Computed values

Nb4N3 (space group I4/mmm, tetragonal), Bi incorporated on the Nb sublattice (Bi_Nb), most stable of the symmetry-inequivalent sites by RPBE on r2SCAN geometries (remark: not checked against measurements) -> heat of solution of bismuth (references: bulk Bi and bulk Nb) 5.62 eV
Ta2N (space group P-31m), Na on Ta's site by optB86b-vdW on r2SCAN geometries (remark: not checked against measurements) -> heat of solution of sodium (references: bulk Na and bulk Ta) 2.41 eV
an extra Ge atom in amorphous Mo2C, relaxed from the largest voids, mean over sites by r2SCAN (remark: not checked against measurements; a learned potential made the glass) -> solution energy relative to bulk Ge 1.18 eV
tantalum carbide (TaC) (space group Fm-3m, cubic), Sb incorporated on the C sublattice (Sb_C), chemical-potential range limited by precipitation of the pure elements or by vacancies forming spontaneously, without other compounds as competing phases by RPBE on r2SCAN geometries (remark: not checked against measurements; may not be converged with the cell's size) -> heat of solution of bulk antimony at the Ta-rich limit 7.82 eV, heat of solution of bulk antimony at the C-rich limit 8.23 eV
diniobium nitride (Nb2N) (space group P-31m, trigonal), Ir incorporated on the Nb sublattice (Ir_Nb), chemical-potential range limited by precipitation of the pure elements or by vacancies forming spontaneously, without other compounds as competing phases by RPBE on r2SCAN geometries (remark: not checked against measurements) -> heat of solution of bulk iridium at the Nb-rich limit 2.54 eV, heat of solution of bulk iridium at the N-rich limit 1.32 eV
AlIr (space group Pm-3m, cubic), He trapped at a vacancy of Al, He with 8 Ir and 6 Al neighbors, including vacancy formation, chemical potentials from gaseous He and pure Al by PBEsol on rescaled r2SCAN geometries (remark: not checked against measurements; the real crystal is probably full of vacancies, unlike this ideal one) -> energy of solution ΔE_sol (ZPE not included) 3.10 eV, heat of solution with the ZPE correction calculated in r2SCAN 3.20 eV
palladium silicide (Pd2Si) (space group P-62m, hexagonal), Bi incorporated on the Si sublattice (Bi_Si), most stable of the symmetry-inequivalent sites by optB86b-vdW on r2SCAN geometries (remark: not checked against measurements) -> heat of solution of bismuth (references: bulk Bi and bulk Si) 1.69 eV
titanium disilicide (TiSi2) (space group Cmcm, orthorhombic), Br trapped at a vacancy of Si, symmetry-distinct Si site of lowest energy, 4 Br–Ti and 8 Br–Si contacts, vacancy creation included, Br via conversion of HBr to H2, elemental Si reservoir by PBEsol on rescaled r2SCAN geometries (remark: not checked against measurements) -> energy of solution ΔE_sol (ZPE not included) 3.43 eV, heat of solution with the ZPE correction calculated in r2SCAN 3.43 eV
an extra Sn atom in silicon-rich hydrogenated amorphous silicon nitride (SiN:H) with 13% H, charge +4, Fermi level at mid-gap, mean over cells' lowest sites by DD-PBE0 on r2SCAN geometries (remark: not checked against measurements; the glass is a bond-switching model) -> dissolution energy with respect to a free Sn atom 3.96 eV
Ga atom dissolved interstitially in amorphous Ta39Al14N47, initial guess: largest voids, structure relaxed, mean across sites by RPBE on r2SCAN geometries (remark: not checked against measurements; a learned potential made the glass) -> solution energy relative to bulk Ga 1.76 eV
dimolybdenum carbide (Mo2C) (space group Pbcn, orthorhombic), Pt at an interstitial site (Pt_i) by optB86b-vdW on r2SCAN geometries (remark: not checked against measurements; a lower, disordered structure isn't counted) -> solution energy of Pt relative to bulk Pt 5.36 eV
extra Au atom in OSG (SiCOH) in which one quarter of the bridges are CH2, charge q = +2, EF − E_VBM = Eg/2, mean of the per-cell minimum-energy sites by r2SCAN (remark: not checked against measurements; the glass is a bond-switching model; charge or spin leaves the guest in some cells) -> solution energy relative to bulk Au 6.79 eV, dissolution energy with respect to a free Au atom 3.36 eV
zirconium disilicide (ZrSi2) (space group Cmcm, orthorhombic), Li incorporated on the Si sublattice (Li_Si), lowest of the nonequivalent sites, elemental-reference or zero-vacancy-energy bounds for the rich limits, equilibrium with other compounds disregarded by RPBE on r2SCAN geometries (remark: not checked against measurements) -> heat of solution of bulk lithium at the Zr-rich limit -0.51 eV, heat of solution of bulk lithium at the Si-rich limit 0.32 eV
Sb atom dissolved interstitially in amorphous W50Si20N30, initial guess: largest voids, structure relaxed, mean across sites by RPBE on r2SCAN geometries (remark: not checked against measurements; a learned potential made the glass; an estimate, as the glass settled further at some sites) -> solution energy relative to bulk Sb 1.37 eV
a-GeSe, one H2O molecule, min.-energy site, 1 cell, d(center–nearest atom) = 2.92 Å in pristine glass, min. contact d(H···Se) = 2.56 Å by r2SCAN on r2SCAN+rVV10 geometries (remark: not checked against measurements; a learned potential made the glass) -> gas insertion energy E_ins (w.r.t. the free gas, negative for binding) -0.33 eV
tantalum nitride (TaN) (space group P-62m, hexagonal), Hf incorporated on the Ta sublattice (Hf_Ta), most stable of the symmetry-inequivalent sites by RPBE on r2SCAN geometries (remark: not checked against measurements; may not be converged with the cell's size) -> heat of solution of hafnium (references: bulk Hf and bulk Ta) -1.36 eV
Ta5N6 (space group P6_3/mcm, hexagonal), Ni at an interstitial site (Ni_i) by r2SCAN (remark: not checked against measurements; the ideal crystal is unstable in this method) -> solution energy of Ni relative to bulk Ni 2.58 eV
NiSi2 (space group Fm-3m), C trapped at a vacancy of Ni, C next to 4 Si, including the vacancy's formation, C taken from CH4 with release of H2, removed Ni referred to the pure element by RPBE on rescaled r2SCAN geometries (remark: not checked against measurements) -> energy of solution ΔE_sol (ZPE not included) 5.42 eV, heat of solution with the ZPE correction calculated in r2SCAN 4.88 eV
hafnium carbide (HfC) (space group Fm-3m, cubic), Cr incorporated on the Hf sublattice (Cr_Hf) by PBEsol on r2SCAN geometries (remark: not checked against measurements) -> heat of solution of chromium (references: bulk Cr and bulk Hf) 3.52 eV
one additional W atom in an amorphous borosilicate network with four B atoms per 15 Si atoms, charge q = +3, EF − E_VBM = Eg/2, mean of the per-cell minimum-energy sites by PBEsol on r2SCAN geometries (remark: not checked against measurements; the glass is a bond-switching model) -> solution energy relative to bulk W 10.60 eV, dissolution energy with respect to a free W atom 1.45 eV
AlOs (space group Pm-3m, cubic), Ta incorporated on the Al sublattice (Ta_Al) by optB86b-vdW on r2SCAN geometries (remark: not checked against measurements) -> heat of solution of tantalum (references: bulk Ta and bulk Al) -0.63 eV
divanadium nitride (V2N) (space group P-31m, trigonal), F at an interstitial site (F_i), most favorable position, F surrounded by 6 V and 8 N atoms, supplied by HF decomposition with H2 evolution by r2SCAN+rVV10 on rescaled r2SCAN geometries (remark: not checked against measurements) -> energy of solution ΔE_sol (ZPE not included) 2.01 eV, heat of solution with the ZPE correction calculated in r2SCAN 1.95 eV
titanium silicon carbide (Ti3SiC2) (space group P6_3/mmc, hexagonal), vanadium at an interstitial site by RPBE on r2SCAN geometries (remark: not checked against measurements) -> solution energy of V relative to bulk V 1.96 eV
Ir atom dissolved interstitially in amorphous La2Si2O7, charge q = +1, EF − E_VBM = Eg/2, mean of the per-cell minimum-energy sites by HSE06 on r2SCAN geometries (remark: not checked against measurements; a learned potential made the glass) -> dissolution energy with respect to a free Ir atom -3.68 eV
TiCo (space group Pm-3m, cubic), C at an interstitial site (C_i), most favorable position, C surrounded by 2 Co and 4 Ti atoms, supplied by CH4 decomposition with H2 evolution by PBEsol on rescaled r2SCAN geometries (remark: not checked against measurements; run without spin, though r2SCAN and PBEsol would make the crystal ferromagnetic) -> energy of solution ΔE_sol (ZPE not included) 0.49 eV, heat of solution with the ZPE correction calculated in r2SCAN -0.04 eV
Rh atom dissolved interstitially in amorphous CaMgSi2O6, charge q = -1, EF − E_VBM = Eg/2, mean of the per-cell minimum-energy sites by DD-PBE0 on r2SCAN geometries (remark: not checked against measurements; a learned potential made the glass) -> dissolution energy with respect to a free Rh atom -0.43 eV
niobium disilicide (NbSi2) (space group P6_222, hexagonal), Sn incorporated on the Nb sublattice (Sn_Nb) by optB86b-vdW on r2SCAN geometries (remark: not checked against measurements) -> heat of solution of tin (references: bulk Sn and bulk Nb) 5.07 eV
AlTiN2 (space group I4_1/amd, tetragonal), Ar at an interstitial site (Ar_i), most stable site, Ar takes a site of N and pushes that atom out, Ar next to 3 Al and 5 N and 3 Ti, host N displaced off the lattice sites, Ar taken from Ar gas by PBEsol on rescaled r2SCAN geometries (remark: not checked against measurements; the small cell strains the interstitial, raising its energy) -> energy of solution ΔE_sol (ZPE not included) 13.25 eV, heat of solution with the ZPE correction calculated in r2SCAN 13.31 eV
W atom dissolved interstitially in amorphous Zr2Al2O7, charge q = +2, EF − E_VBM = Eg/2, mean of the per-cell minimum-energy sites by HSE06 on r2SCAN geometries (remark: not checked against measurements; a learned potential made the glass) -> dissolution energy with respect to a free W atom -5.41 eV
dinickel silicide (Ni2Si) (space group Pnma, orthorhombic), Cr incorporated on the Ni sublattice (Cr_Ni), lowest of the nonequivalent sites, elemental-reference or zero-vacancy-energy bounds for the rich limits, equilibrium with other compounds disregarded by optB86b-vdW on r2SCAN geometries (remark: not checked against measurements) -> heat of solution of bulk chromium at the Ni-rich limit 1.03 eV, heat of solution of bulk chromium at the Si-rich limit 0.22 eV
AlSc (space group Pm-3m, cubic), Pd incorporated on the Al sublattice (Pd_Al) by optB86b-vdW on r2SCAN geometries (remark: not checked against measurements) -> heat of solution of palladium (references: bulk Pd and bulk Al) -0.59 eV
tungsten mononitride (WN) (space group Pm-3m, cubic), Os incorporated on the N sublattice (Os_N), chemical-potential range limited by precipitation of the pure elements or by vacancies forming spontaneously, without other compounds as competing phases by RPBE on r2SCAN geometries (remark: not checked against measurements) -> heat of solution of bulk osmium at the W-rich limit 2.50 eV, heat of solution of bulk osmium at the N-rich limit 2.97 eV